- Ti3WCN (space group Imm2): r2SCAN+SOC density of states within about 0.2 eV of the Fermi level 0.410 states/eV per atom